Simulation summary

[r2SCAN meta-GGA] amorphous Ga-Zn oxide (Ga:Zn = 1:5), O atom (bonded to 1 Ga and 2 Zn; 3.03 Å from the defect) at an O vacancy (charge +2; the missing O was bonded to 1 Ga and 2 Zn; nearest metals Zn at 1.8 Å, Zn at 1.8 Å, Ga at 2.9 Å, Zn at 3.1 Å and Zn at 3.5 Å) (remark: such values missed their lab check; a learned potential made the glass): quadrupole coupling C_Q of ¹⁷O = 4.29 MHz, field-gradient asymmetry η = 0.73
[LAK on r2SCAN geometries] amorphous Ga-Zn-O with Ga:Zn = 5:1, O atom (bonded to 3 Ga; 3.00 Å from the defect) at an O vacancy with one H 2.4 Å away (charge -1; as H on metal; the missing O was bonded to 3 Ga; the metals nearest to the vacant site are Ga at 1.5 Å, Ga at 1.7 Å, Ga at 2.1 Å, Ga at 3.1 Å and Zn at 3.4 Å) (remark: such values missed their lab check; a learned potential made the glass; metals trap two of the electrons): quadrupole coupling C_Q of ¹⁷O = 4.80 MHz
[r2SCAN meta-GGA] amorphous InGaZnO_x (In/Ga/Zn molar ratio 5/1/6), O atom (bonded to 2 In, 1 Ga and 1 Zn; 3.32 Å from the defect) at an O vacancy holding two H (charge +2; as one H on metal and a hydroxyl; the missing O was bonded to 2 In and 1 Ga; nearest metals Ga at 1.8 Å, In at 2.3 Å, In at 2.4 Å, Zn at 3.4 Å and Zn at 3.7 Å) (remark: such values missed their lab check; a learned potential made the glass; the sign means little, as η is near 1): quadrupole coupling C_Q of ¹⁷O = -2.89 MHz, field-gradient asymmetry η = 0.95
[HSE06 on r2SCAN geometries] amorphous In-Zn oxide (In:Zn = 2:1), O atom (bonded to 4 In; 2.76 Å from the defect) at an O vacancy with one H 2.7 Å away (charge -1; as H on metal; the missing O was bonded to 3 In and 1 Zn; the metals nearest to the vacant site are In at 1.5 Å, In at 2.1 Å, Zn at 2.2 Å, In at 2.4 Å and In at 3.7 Å) (remark: such values missed their lab check; a learned potential made the glass; it may ionize in a larger cell; metals trap two of the electrons, and in HSE06 such forms are almost never as stable as charge +1): quadrupole coupling C_Q of ¹⁷O = 2.10 MHz
[HSE06 on r2SCAN geometries] amorphous InGaZnO_x (In/Ga/Zn molar ratio 2/1/3), O atom (bonded to 2 In and 1 Zn; 2.82 Å from the defect) at interstitial H (charge -1; as a hydroxyl; nearest metals Zn at 2.1 Å, Zn at 2.3 Å, Zn at 2.4 Å, In at 2.5 Å and In at 2.7 Å) (remark: such values missed their lab check; a learned potential made the glass; the structure isn't a minimum in HSE06; metals trap two of the electrons, and in HSE06 such forms are almost never as stable as charge +1; includes a lasting rearrangement of the glass): quadrupole coupling C_Q of ¹⁷O = 3.54 MHz
[r2SCAN with semicore states] amorphous In-Ga-O with In:Ga = 1:2, O atom (bonded to 1 In and 2 Ga at 1.82 to 2.03 Å), non-defective cell, melt-quench realization 8 (remark: such values missed their lab check; a learned potential made the glass): quadrupole coupling C_Q of ¹⁷O = 5.42 MHz
[HSE06 on r2SCAN geometries] amorphous In-Ga oxide (In:Ga = 3:1), O atom (bonded to 2 In and 1 Ga; 3.13 Å from the defect) at an O vacancy (charge 0; the missing O was bonded to 3 In; nearest metals In at 1.6 Å, In at 2.2 Å, In at 2.6 Å, In at 2.8 Å and Ga at 3.0 Å) (remark: such values missed their lab check; a learned potential made the glass): quadrupole coupling C_Q of ¹⁷O = 6.49 MHz
[HSE06 on r2SCAN geometries] amorphous In-Zn-O with In:Zn = 5:1, O atom (bonded to 3 In; 2.03 Å from the defect) at interstitial H (charge -1; as a hydroxyl; nearest metals In at 2.5 Å, In at 2.5 Å, In at 2.6 Å, In at 2.9 Å and In at 2.9 Å) (remark: such values missed their lab check; a learned potential made the glass; the structure isn't a minimum in HSE06; it may ionize in a larger cell; metals trap two of the electrons, and in HSE06 such forms are almost never as stable as charge +1; includes a lasting rearrangement of the glass): quadrupole coupling C_Q of ¹⁷O = 5.53 MHz
[r2SCAN meta-GGA] amorphous InGaZnO_x (In/Ga/Zn molar ratio 2/3/1), O atom (bonded to 3 In and 1 Zn; 3.46 Å from the defect) at an O vacancy (charge 0; the missing O was bonded to 1 In and 2 Ga; nearest metals Ga at 1.6 Å, In at 1.7 Å, Ga at 2.2 Å, Zn at 2.9 Å and In at 3.1 Å) (remark: such values missed their lab check; a learned potential made the glass): quadrupole coupling C_Q of ¹⁷O = -2.05 MHz, field-gradient asymmetry η = 0.23
[LAK on r2SCAN geometries] amorphous In-Zn-O with In:Zn = 1:1, O atom (bonded to 2 In and 2 Zn; 3.91 Å from the defect) at an O vacancy holding one H (charge +1; as H on metal; the missing O was bonded to 1 In and 2 Zn; nearest metals Zn at 1.7 Å, Zn at 1.9 Å, In at 2.2 Å, Zn at 3.3 Å and Zn at 3.5 Å) (remark: such values missed their lab check; a learned potential made the glass): quadrupole coupling C_Q of ¹⁷O = -2.43 MHz
[r2SCAN with semicore states] amorphous InGaZnO_x (In/Ga/Zn molar ratio 1/2/1), O atom (bonded to 2 In and 2 Ga at 1.83 to 2.50 Å), non-defective cell, melt-quench realization 7 (remark: such values missed their lab check; a learned potential made the glass): quadrupole coupling C_Q of ¹⁷O = -3.34 MHz
[r2SCAN with semicore states] amorphous InGaZnO_x (In/Ga/Zn molar ratio 3/2/1), O atom (bonded to 2 In, 1 Ga and 1 Zn at 1.82 to 2.33 Å), non-defective cell, melt-quench realization 6 (remark: such values missed their lab check; a learned potential made the glass; the sign means little, as η is near 1): quadrupole coupling C_Q of ¹⁷O = 2.30 MHz
[r2SCAN meta-GGA] amorphous InGaZnO4 (cooled at 3 K/ps), O atom (bonded to 1 In, 1 Ga and 1 Zn; to 2 In and 1 Ga without the defect; 1.65 Å from the defect) at an O vacancy (charge +2; the missing O was bonded to 2 In and 2 Zn; nearest metals Zn at 2.1 Å, In at 2.2 Å, In at 2.3 Å, Zn at 2.5 Å and Ga at 2.7 Å) (remark: such values missed their lab check; a learned potential made the glass; includes a lasting rearrangement of the glass): quadrupole coupling C_Q of ¹⁷O = 5.72 MHz, field-gradient asymmetry η = 0.54
[HSE06 on r2SCAN geometries] amorphous Ga-Zn-O with Ga:Zn = 1:1, O atom (bonded to 2 Ga and 1 Zn; 2.78 Å from the defect) at interstitial H (charge +1; as a hydroxyl; nearest metals Zn at 2.2 Å, Zn at 2.5 Å, Ga at 2.7 Å, Zn at 2.7 Å and Ga at 2.8 Å) (remark: such values missed their lab check; a learned potential made the glass; includes a lasting rearrangement of the glass): quadrupole coupling C_Q of ¹⁷O = 6.53 MHz
[r2SCAN meta-GGA] amorphous In-Zn oxide (In:Zn = 1:2), O atom (bonded to 1 In and 3 Zn; 3.34 Å from the defect) at an O vacancy holding two H (charge +2; as one H on metal and a hydroxyl; the missing O was bonded to 2 In and 1 Zn; nearest metals Zn at 1.9 Å, In at 2.0 Å, In at 2.0 Å, In at 3.2 Å and Zn at 3.9 Å) (remark: such values missed their lab check; a learned potential made the glass; the sign means little, as η is near 1): quadrupole coupling C_Q of ¹⁷O = 1.82 MHz, field-gradient asymmetry η = 0.99
[r2SCAN meta-GGA] amorphous In-Ga-O with In:Ga = 2:1, O atom (bonded to 4 In; 3.81 Å from the defect) at an O vacancy holding one H (charge -1; as H on metal; the missing O was bonded to 2 In and 1 Ga; nearest metals Ga at 1.6 Å, In at 1.9 Å, In at 2.4 Å, In at 3.1 Å and Ga at 3.1 Å) (remark: such values missed their lab check; a learned potential made the glass; metals trap two of the electrons, and in HSE06 such forms are almost never as stable as charge +1): quadrupole coupling C_Q of ¹⁷O = 1.77 MHz, field-gradient asymmetry η = 0.29
[r2SCAN meta-GGA] amorphous Ga-Zn oxide (Ga:Zn = 1:2), O atom (bonded to 1 Ga and 2 Zn; 3.36 Å from the defect) at interstitial H (charge -1; as a hydroxyl; nearest metals Zn at 2.4 Å, Zn at 2.4 Å, Zn at 2.4 Å, Zn at 2.7 Å and Ga at 2.9 Å) (remark: such values missed their lab check; a learned potential made the glass; it may ionize in a larger cell; metals trap two of the electrons, and in HSE06 such forms are almost never as stable as charge +1; includes a lasting rearrangement of the glass): quadrupole coupling C_Q of ¹⁷O = 5.07 MHz, field-gradient asymmetry η = 0.64
[LAK on r2SCAN geometries] amorphous InGaZnO_x (In/Ga/Zn molar ratio 1/4/1), O atom (bonded to 1 In, 2 Ga and 1 Zn at 1.85 to 2.24 Å), non-defective cell, melt-quench realization 3 (remark: such values missed their lab check; a learned potential made the glass): quadrupole coupling C_Q of ¹⁷O = -1.85 MHz
[r2SCAN meta-GGA] amorphous InGaZnO_x (In/Ga/Zn molar ratio 3/1/1), O atom (bonded to 1 In and 1 Ga; 2.86 Å from the defect) at an O vacancy (charge +2; the missing O was bonded to 4 In; nearest metals In at 2.2 Å, In at 2.5 Å, In at 2.6 Å, In at 2.7 Å and In at 3.1 Å) (remark: such values missed their lab check; a learned potential made the glass): quadrupole coupling C_Q of ¹⁷O = 4.90 MHz, field-gradient asymmetry η = 0.52
[LAK on r2SCAN geometries] amorphous In-Ga-O with In:Ga = 1:5, O atom (bonded to 1 In and 2 Ga; 3.92 Å from the defect) at an O vacancy (charge +2; the missing O was bonded to 3 Ga; nearest metals Ga at 2.2 Å, Ga at 2.6 Å, Ga at 2.9 Å, Ga at 3.1 Å and Ga at 3.1 Å) (remark: such values missed their lab check; a learned potential made the glass): quadrupole coupling C_Q of ¹⁷O = 5.94 MHz
[LAK on r2SCAN geometries] amorphous In-Zn-O with In:Zn = 1:5, O atom (bonded to 4 Zn at 1.92 to 2.17 Å), non-defective cell, melt-quench realization 4 (remark: such values missed their lab check; a learned potential made the glass): quadrupole coupling C_Q of ¹⁷O = 0.95 MHz
[HSE06 on r2SCAN geometries] amorphous In-Ga-O with In:Ga = 1:1, O atom (bonded to 2 In and 1 Ga; 3.24 Å from the defect) (the lower in coupling of 2 such) at an O vacancy (charge +2; the missing O was bonded to 1 In and 2 Ga; nearest metals In at 2.4 Å, Ga at 2.9 Å, In at 3.3 Å, Ga at 3.4 Å and Ga at 3.5 Å) (remark: such values missed their lab check; a learned potential made the glass; includes a lasting rearrangement of the glass): quadrupole coupling C_Q of ¹⁷O = 5.79 MHz
[LAK on r2SCAN geometries] amorphous Ga2O3, O atom (bonded to 3 Ga; 3.51 Å from the defect) at an O vacancy (charge +2; the missing O was bonded to 3 Ga; nearest metals Ga at 2.1 Å, Ga at 2.2 Å, Ga at 3.0 Å, Ga at 3.1 Å and Ga at 3.3 Å) (remark: such values missed their lab check; a learned potential made the glass): quadrupole coupling C_Q of ¹⁷O = 5.52 MHz
[HSE06 on r2SCAN geometries] amorphous InGaZnO_x (In/Ga/Zn molar ratio 1/1/2), O atom (bonded to 2 In and 2 Zn; 3.64 Å from the defect) at interstitial H (charge +1; as a hydroxyl; nearest metals Zn at 2.4 Å, Zn at 2.6 Å, Zn at 2.8 Å, Ga at 2.9 Å and In at 3.0 Å) (remark: such values missed their lab check; a learned potential made the glass; includes a lasting rearrangement of the glass): quadrupole coupling C_Q of ¹⁷O = 2.72 MHz
[HSE06 on r2SCAN geometries] amorphous InGaZnO_x (In/Ga/Zn molar ratio 2/1/2), O atom (bonded to 2 In and 1 Ga; 3.04 Å from the defect) at an O vacancy holding two H (charge +2; as one H on metal and a hydroxyl; the missing O was bonded to 3 In and 1 Zn; nearest metals Zn at 1.9 Å, In at 2.1 Å, In at 2.2 Å, Ga at 3.7 Å and In at 3.8 Å) (remark: such values missed their lab check; a learned potential made the glass): quadrupole coupling C_Q of ¹⁷O = 2.68 MHz
[r2SCAN with semicore states] amorphous Ga-Zn-O with Ga:Zn = 2:1, O atom (bonded to 2 Ga and 1 Zn at 1.85 to 1.99 Å), non-defective cell, melt-quench realization 8 (remark: such values missed their lab check; a learned potential made the glass; the sign means little, as η is near 1): quadrupole coupling C_Q of ¹⁷O = -5.84 MHz
[LAK on r2SCAN geometries] amorphous In-Ga-Zn oxide (In:Ga:Zn = 10:1:1), O atom (bonded to 4 In at 2.12 to 2.30 Å) (the higher in coupling of 2 such), defect-free, quenched sample 7 (remark: such values missed their lab check; a learned potential made the glass): quadrupole coupling C_Q of ¹⁷O = 1.32 MHz
[HSE06 on r2SCAN geometries] amorphous InGaZnO_x (In/Ga/Zn molar ratio 1/3/6), O atom (bonded to 1 Ga and 2 Zn; 3.59 Å from the defect) at an O vacancy holding one H (charge -1; as H on metal; the missing O was bonded to 1 Ga and 3 Zn; nearest metals Ga at 1.8 Å, Zn at 2.0 Å, Zn at 2.0 Å, Zn at 2.6 Å and In at 3.3 Å) (remark: such values missed their lab check; a learned potential made the glass; it may ionize in a larger cell; metals trap two of the electrons, and in HSE06 such forms are almost never as stable as charge +1): quadrupole coupling C_Q of ¹⁷O = 5.61 MHz
[HSE06 on r2SCAN geometries] amorphous InGaZnO_x (In/Ga/Zn molar ratio 3/1/2), O atom (bonded to 3 In and 1 Zn; 2.94 Å from the defect) at an O vacancy holding one H (charge -1; as H on metal; the missing O was bonded to 1 In and 3 Zn; nearest metals Zn at 1.7 Å, Zn at 1.9 Å, In at 2.0 Å, Zn at 2.1 Å and Zn at 3.3 Å) (remark: such values missed their lab check; a learned potential made the glass; it may ionize in a larger cell; metals trap two of the electrons, and in HSE06 such forms are almost never as stable as charge +1): quadrupole coupling C_Q of ¹⁷O = 2.58 MHz
[LAK on r2SCAN geometries] amorphous In-Zn-O with In:Zn = 1:3, O atom (bonded to 3 In; 3.86 Å from the defect) at interstitial H (charge +1; as a hydroxyl; nearest metals Zn at 2.4 Å, Zn at 2.5 Å, Zn at 2.7 Å, In at 2.8 Å and Zn at 3.0 Å) (remark: such values missed their lab check; a learned potential made the glass): quadrupole coupling C_Q of ¹⁷O = 3.98 MHz